Calculated properties

crystal & case & functional & remark & result \\
\hline
amorphous multicomponent oxide with In, Ga and Zn cations in a mole ratio of 1:3:6 & Zn atom (with a share of the trapped electrons; neighbours O at 2.02, 2.03 and 2.05 Å; nearest metal Zn at 2.43 Å; 2.4 Å from the defect) at an O vacancy (charge 0; the missing O was bonded to 1 Ga and 3 Zn; nearest metals Zn at 1.5 Å, Ga at 2.2 Å, Zn at 2.4 Å, Zn at 2.6 Å and Ga at 3.1 Å) & LAK on r2SCAN geometries & such values missed their lab check; a learned potential made the glass; it may ionize in a larger cell & nuclear quadrupole coupling constant C_Q of ⁶⁷Zn 17.3 MHz; asymmetry parameter of the nuclear quadrupole interaction 0.80 \\
amorphous multicomponent oxide with In, Ga and Zn cations in a mole ratio of 2:1:3 & Zn atom (neighbours O at 1.92, 1.96 and 1.99 Å; H at 1.65 Å; nearest metal Zn at 2.59 Å; 1.65 Å from the defect) at interstitial H (charge -1; as H on metal; nearest metals Zn at 1.6 Å, Zn at 1.7 Å, Ga at 2.5 Å, Zn at 2.5 Å and Ga at 3.0 Å) & HSE06 on r2SCAN geometries & such values missed their lab check; a learned potential made the glass; usually not the lowest form at this charge & nuclear quadrupole coupling constant C_Q of ⁶⁷Zn 18.9 MHz; asymmetry parameter of the nuclear quadrupole interaction 0.44 \\
a-Ga-Zn-O (cation ratio Ga:Zn = 1:5) & Zn atom (bonded to 5 O at 1.98 to 2.30 Å), quenched structure 3, no defects & LAK on r2SCAN geometries & such values missed their lab check; a learned potential made the glass; the sign means little, as η is near 1 & nuclear quadrupole coupling constant C_Q of ⁶⁷Zn -12.8 MHz \\
a-Ga-Zn-O (cation ratio Ga:Zn = 1:2) & Zn atom (with a share of the trapped electrons; neighbours O at 1.90, 1.97 and 2.20 Å; nearest metal Zn at 2.37 Å; 2.38 Å from the defect) at interstitial H (charge -1; as a hydroxyl; nearest metals Zn at 2.4 Å, Zn at 2.4 Å, Ga at 2.5 Å, Zn at 2.9 Å and Zn at 3.1 Å) & LAK on r2SCAN geometries & such values missed their lab check; a learned potential made the glass; metals trap two of the electrons, and in HSE06 such forms are almost never as stable as charge +1; includes a lasting rearrangement of the glass & nuclear quadrupole coupling constant C_Q of ⁶⁷Zn 24.6 MHz; asymmetry parameter of the nuclear quadrupole interaction 0.83 \\
a-In-Zn-O (cation ratio In:Zn = 1:3) & Zn atom (bonded to 4 O; 2.76 Å from the defect) at an O vacancy holding one H (charge -1; as H on metal; the missing O was bonded to 1 In and 3 Zn; nearest metals Zn at 1.9 Å, Zn at 2.0 Å, Zn at 2.1 Å, In at 2.2 Å and Zn at 3.1 Å) & r2SCAN & such values missed their lab check; a learned potential made the glass; it may ionize in a larger cell; metals trap two of the electrons, and in HSE06 such forms are almost never as stable as charge +1 & nuclear quadrupole coupling constant C_Q of ⁶⁷Zn -23.0 MHz; asymmetry parameter of the nuclear quadrupole interaction 0.59 \\
amorphous multicomponent oxide with In, Ga and Zn cations in a mole ratio of 5:1:6 & Zn atom (bonded to 5 O; 3.87 Å from the defect) at interstitial H (charge +1; as a hydroxyl; nearest metals Zn at 2.2 Å, In at 2.5 Å, Zn at 2.5 Å, In at 2.5 Å and In at 2.6 Å) & HSE06 on r2SCAN geometries & such values missed their lab check; a learned potential made the glass; the sign means little, as η is near 1 & nuclear quadrupole coupling constant C_Q of ⁶⁷Zn -20.2 MHz \\
a-In-Zn-O (cation ratio In:Zn = 1:2) & Zn atom (bonded to 4 O; 3.38 Å from the defect) at an O vacancy holding one H (charge +1; as H on metal; the missing O was bonded to 4 Zn; nearest metals Zn at 1.8 Å, Zn at 1.8 Å, Zn at 2.0 Å, Zn at 2.4 Å and Zn at 3.1 Å) & HSE06 on r2SCAN geometries & such values missed their lab check; a learned potential made the glass & nuclear quadrupole coupling constant C_Q of ⁶⁷Zn -6.1 MHz \\
amorphous multicomponent oxide with In, Ga and Zn cations in a mole ratio of 5:1:3 & Zn atom (bonded to 4 O at 1.94 to 2.21 Å), quenched structure 6, no defects & r2SCAN with semicore states & such values missed their lab check; a learned potential made the glass; the sign means little, as η is near 1 & nuclear quadrupole coupling constant C_Q of ⁶⁷Zn -28.0 MHz \\
a-In-Zn-O (cation ratio In:Zn = 1:5) & Zn atom (bonded to 4 O; 3.70 Å from the defect) (the higher in coupling of 2 such) at an O vacancy with one H 2.3 Å away (charge -1; as H on metal; the missing O was bonded to 1 In and 4 Zn; the metals nearest to the vacant site are Zn at 1.5 Å, Zn at 1.7 Å, Zn at 2.0 Å, Zn at 2.4 Å and In at 2.4 Å) & LAK on r2SCAN geometries & such values missed their lab check; a learned potential made the glass; it may ionize in a larger cell; metals trap two of the electrons, and in HSE06 such forms are almost never as stable as charge +1 & nuclear quadrupole coupling constant C_Q of ⁶⁷Zn 23.6 MHz \\
amorphous Ga-Zn oxide (Ga:Zn = 1:1) & Zn atom (bonded to 4 O; 3.66 Å from the defect) at an O vacancy (charge +2; the missing O was bonded to 2 Ga and 2 Zn; nearest metals Ga at 1.8 Å, Ga at 2.0 Å, Zn at 2.1 Å, Zn at 2.6 Å and Zn at 3.4 Å) & HSE06 on r2SCAN geometries & such values missed their lab check; a learned potential made the glass & nuclear quadrupole coupling constant C_Q of ⁶⁷Zn 40.6 MHz \\
a-In-Zn-O (cation ratio In:Zn = 2:1) & Zn atom (bonded to 4 O; 2.65 Å from the defect) at interstitial H (charge -1; as a hydroxyl; nearest metals Zn at 2.3 Å, Zn at 2.4 Å, Zn at 2.7 Å, In at 2.7 Å and In at 3.0 Å) & HSE06 on r2SCAN geometries & such values missed their lab check; a learned potential made the glass; it may ionize in a larger cell; metals trap two of the electrons, and in HSE06 such forms are almost never as stable as charge +1 & nuclear quadrupole coupling constant C_Q of ⁶⁷Zn 31.6 MHz \\
amorphous In-Ga-Zn oxide (In:Ga:Zn = 1:1:4) & Zn atom (bonded to 4 O; 2.80 Å from the defect) at interstitial H (charge -1; as a hydroxyl; nearest metals Ga at 2.4 Å, Ga at 2.6 Å, Ga at 2.6 Å, Zn at 2.7 Å and Zn at 2.8 Å) & HSE06 on r2SCAN geometries & such values missed their lab check; a learned potential made the glass; it may ionize in a larger cell; metals trap two of the electrons, and in HSE06 such forms are almost never as stable as charge +1; includes a lasting rearrangement of the glass & nuclear quadrupole coupling constant C_Q of ⁶⁷Zn 24.1 MHz \\